## monoclinic K3Al2As3 in P2_1/m, Ba substituting for K (Ba(K)), 2e site (0.95, 0.25, 0.58)
r²SCAN+rVV10 with HSE06 band edges results
remark: further charges may be stable
unpaired electron count at charge +1: 0.00
unpaired electron count at charge 0: 1